Computed values

According to ωB97M-V//PBE0-D3(BJ), the gas-phase reaction Ta((CH3)3CN)(N(CH3)2)3 → TaH((CH3)3CN)(N(CH3)2)2 + CH3NCH2 (remark: not checked against measurements) has a ΔH_rxn at 298 K of 182.6 kJ/mol. At the ωB97M-V//PBE0-D3(BJ) level, the gas-phase reaction Hf(CH3O)(MeCp)2(CH3) → Hf(HCHO)(MeCp)2 + CH4 (remark: not checked against measurements) shows a ΔH_rxn at 298 K of 105.4 kJ/mol. At the CCSD(T)//PBE0-D3(BJ) level, the gas-phase reaction Nb(OEt)5 + H2O → Nb(OH)(OEt)4 + EtOH (remark: not checked against measurements) shows a heat of reaction at 298 K (ΔH, negative if exothermic) of 14.4 kJ/mol. According to ωB97M-V//PBE0-D3(BJ), the gas-phase reaction Zn(C2H5)(dmap) → Zn(C2H5) + dmap (dmap: 1-dimethylamino-2-propoxide) (remark: not checked against measurements) has a ΔH_rxn at 298 K of 407.6 kJ/mol. According to ωB97M-V//PBE0-D3(BJ), the gas-phase reaction Al(CH3)2Cp → Al(cyclo[CCHCHCHCH])(CH3) + CH4 (remark: not checked against measurements) has a ΔH_rxn at 298 K of 202.7 kJ/mol. According to PBE0-D3(BJ)//ωB97X-D3(BJ), the gas-phase reaction Al(CH3)3 + SiF(OH)(OSiH3)2 → Al(OSiF(OSiH3)2)(CH3)2 + CH4 (second reactant: a molecular model of a silanol beside a fluoride; surface modeled: silica) (remark: not checked against measurements; the new group bends back onto the metal, which a surface may not allow) has a heat of reaction ΔH at 298 K of -176.9 kJ/mol. At the PW6B95-D3(BJ)//ωB97X-D3(BJ) level, the oxidative addition reaction W(CO)5 + CH3CH2I → W(C2H5)I(CO)5 in the gas phase (remark: the same calculation in ωB97M-V missed its lab check on transition metals' reaction enthalpies) shows a heat of reaction ΔH at 298 K of -68.4 kJ/mol. According to ωB97M-V//PBE0-D3(BJ), the gas-phase reaction Al(N(CH3)2)Br2 → Al(CH3NCH2)Br2 + H (remark: not checked against measurements) has a ΔH_rxn at 298 K of 383.4 kJ/mol. According to RPBE//PBE0-D3(BJ), the gas-phase reaction cyclo[C(CCH2)CHCHCHCH] → cyclo[C(CCH)CHCHCHCH] + H has a ΔH_rxn at 298 K of 330.0 kJ/mol. At the ωB97M-V//ωB97X-D3(BJ) level, the gas-phase reaction MoOCl4 + SiF(OSiH3)3 → Mo(OSi(OSiH3)3)Cl4F (second reactant: a molecular model of a fluoride; surface modeled: silica) (remark: not checked against measurements) shows a heat of reaction ΔH at 298 K of 61.0 kJ/mol, a Gibbs free energy of the products relative to the reactants at 100 °C and 1 bar of 130.2 kJ/mol, a Gibbs free energy of the products relative to the reactants at 200 °C and 1 bar of 149.3 kJ/mol, a Gibbs free energy of the products relative to the reactants at 300 °C and 1 bar of 168.3 kJ/mol and a Gibbs free energy of the products relative to the reactants at 400 °C and 1 bar of 187.2 kJ/mol. At the PBE0-D3(BJ)//ωB97X-D3(BJ) level, the gas-phase ligand exchange Rh(acac)(cod) + Zn(C2H5)2 → Rh(C2H5)(cod) + Zn(C2H5)(acac) (acac: acetylacetonate, cod: 1,5-cyclooctadiene) (remark: not checked against measurements) shows a heat of reaction ΔH at 298 K of 22.9 kJ/mol. According to ωB97M(2)//PBE0-D3(BJ), the gas-phase reaction Al(iPr-amd)3 + H2O → Al(OH)(iPr-amd)2 + HiPr-amd (iPr-amd: N,N'-diisopropylacetamidinato) (remark: not checked against measurements) has a heat of reaction at 298 K (ΔH, negative if exothermic) of -2.3 kJ/mol. At the CCSD(T)//ωB97X-D3(BJ) level, the gas-phase ligand-exchange reaction SiF4 + Al(CH3)3 → SiF3CH3 + Al(CH3)2F (remark: not checked against measurements) shows a heat of reaction ΔH at 298 K of -67.8 kJ/mol. At the rev-vdW-DF2//PBE0-D3(BJ) level, the gas-phase reaction Co2(CO)8 → Co2(CO)7 + CO (remark: not checked against measurements; a ground state's spin is unsure) shows a ΔH_rxn at 298 K of 167.2 kJ/mol. At the r2SCAN+rVV10//PBE0-D3(BJ) level, the gas-phase reaction MoOF4 → MoF4 + O (remark: not checked against measurements) shows a ΔH_rxn at 298 K of 623.8 kJ/mol. At the PBE0-D3(BJ)//ωB97X-D3(BJ) level, the gas-phase reaction Hf(CH3)2Cp2 + cyclo[OSiH2OSiH2OSiH2] → Hf(OSiH2OSiH2OSiH2CH3)(CH3)Cp2 (second reactant: a molecular model of a siloxane ring of three Si; surface modeled: silica) (remark: not checked against measurements) shows a heat of reaction ΔH at 298 K of -112.3 kJ/mol. According to ωB97M(2)//PBE0-D3(BJ), the gas-phase reaction SiH3OCH(CH3)2 → CH3CHCH2 + SiH3OH (remark: not checked against measurements) has a ΔH_rxn at 298 K of 63.6 kJ/mol. According to r2SCAN-D4//ωB97X-D3(BJ), the vapor-phase conversion of TiI4 and SiH3 into TiI3 and SiH3I by an abstraction mechanism (remark: the same calculation in ωB97M-V missed its lab check on transition metals' reaction enthalpies) has a heat of reaction ΔH at 298 K of -44.4 kJ/mol. At the r2SCAN-D4//PBE0-D3(BJ) level, the gas-phase reaction W(NEt2)6 → W(NHEt)(NEt2)5 + C2H4 (remark: not checked against measurements) shows a heat of reaction at 298 K (ΔH, negative if exothermic) of 44.4 kJ/mol. According to RPBE//PBE0-D3(BJ), the gas-phase reaction CH3CHNCH3 → CH3CHNCH2 + H (remark: not checked against measurements) has a ΔH_rxn at 298 K of 339.1 kJ/mol. At the PBE0-D3(BJ)//ωB97X-D3(BJ) level, the gas-phase ligand-exchange reaction WF6 + AlH3 → WHF5 + AlH2F (remark: not checked against measurements) shows a heat of reaction ΔH at 298 K of -13.3 kJ/mol. At the CCSD(T)//ωB97X-D3(BJ) level, the gas-phase ligand exchange ZrCl4 + SiH3N(CH3)2 → Zr(N(CH3)2)Cl3 + SiH3Cl (remark: not checked against measurements) shows a heat of reaction ΔH at 298 K of 13.2 kJ/mol. According to ωB97M-V//PBE0-D3(BJ), the gas-phase reaction AlH2(NEtMe) → AlH + HNEtMe (remark: not checked against measurements) has a heat of reaction at 298 K (ΔH, negative if exothermic) of 205.2 kJ/mol, a Gibbs free energy of reaction at 298 K and 1 bar of 163 kJ/mol, a Gibbs free energy of reaction at 500 K and 1 bar of 134 kJ/mol and a Gibbs free energy of reaction at 700 K and 1 bar of 107 kJ/mol. At the ωB97M-V//ωB97X-D3(BJ) level, the gas-phase ligand-exchange reaction AlCl3 + BH3 → AlHCl2 + BH2Cl (remark: not checked against measurements) shows a heat of reaction ΔH at 298 K of 45.5 kJ/mol, a Gibbs free energy of the products relative to the reactants at 100 °C and 1 bar of 37.4 kJ/mol, a Gibbs free energy of the products relative to the reactants at 200 °C and 1 bar of 35.3 kJ/mol, a Gibbs free energy of the products relative to the reactants at 300 °C and 1 bar of 33.1 kJ/mol and a Gibbs free energy of the products relative to the reactants at 400 °C and 1 bar of 31.0 kJ/mol. According to PW6B95-D3(BJ)//ωB97X-D3(BJ), the vapor-phase conversion of TaF5 and SiH3 into TaF4 and SiH3F by an abstraction mechanism (remark: the same calculation in ωB97M-V missed its lab check on transition metals' reaction enthalpies; strong spin-orbit coupling is left out) has a heat of reaction ΔH at 298 K of -50.1 kJ/mol. According to r2SCAN+rVV10//PBE0-D3(BJ), the gas-phase reaction Al(CH3CH(CH3)O)(CH3)2 → Al(CH3CH(CH3)O)(CH3) + CH3 (remark: not checked against measurements) has a ΔH_rxn at 298 K of 319.4 kJ/mol. At the PBE0-D3(BJ)//ωB97X-D3(BJ) level, the gas-phase silylation ScCp3 + SiH4 → Sc(SiH3)Cp2 + CpH (remark: not checked against measurements) shows a heat of reaction ΔH at 298 K of 88.3 kJ/mol. According to r2SCAN-D4//PBE0-D3(BJ), the gas-phase reaction P(tBu)3 → PH(tBu)2 + Me2C=CH2 (remark: not checked against measurements) has a heat of reaction at 298 K (ΔH, negative if exothermic) of 31.8 kJ/mol. At the PBE0-D3(BJ)//ωB97X-D3(BJ) level, the gas-phase oxidative addition Mo(CH2CHCH2)Cp(CO) + NH3 → MoH(CH2CHCH2)(NH2)Cp(CO) (remark: the same calculation in ωB97M-V missed its lab check on transition metals' reaction enthalpies) shows a heat of reaction ΔH at 298 K of -10.2 kJ/mol. At the CCSD(T)//PBE0-D3(BJ) level, the gas-phase reaction Al(iPr-amd)I2 → Al(CH3CH(CH3)NC(CH3)NCHCH3)I2 + CH3 (iPr-amd: N,N'-diisopropylacetamidinate) (remark: not checked against measurements) shows a ΔH_rxn at 298 K of 332.6 kJ/mol. According to ωB97M(2)//PBE0-D3(BJ), the gas-phase reaction MoCl4(thf)2 + NH3 → MoCl3(NH2)(thf)2 + HCl (thf: tetrahydrofuran) (remark: not checked against measurements) has a heat of reaction at 298 K (ΔH, negative if exothermic) of 26.3 kJ/mol. According to ωB97M-V//ωB97X-D3(BJ), the gas-phase oxidative addition Ir(MeCp) + CH3OH → IrH(CH3O)(MeCp) (remark: this method missed its lab check on transition metals' reaction enthalpies; strong spin-orbit coupling is left out) has a heat of reaction ΔH at 298 K of -268.4 kJ/mol, a Gibbs free energy of the products relative to the reactants at 100 °C and 1 bar of -201.1 kJ/mol, a Gibbs free energy of the products relative to the reactants at 200 °C and 1 bar of -182.4 kJ/mol, a Gibbs free energy of the products relative to the reactants at 300 °C and 1 bar of -163.8 kJ/mol and a Gibbs free energy of the products relative to the reactants at 400 °C and 1 bar of -145.3 kJ/mol.